[MACE-MPA-0+D3(BJ) (machine-learned potential)] tetragonal ZnCdSe₂ [P4̄m2] (remark: doubtful: the cell and its end members may not have kept one structure): energy of mixing from ZnSe and CdSe in the P4/nmm structure = 52.25 meV/atom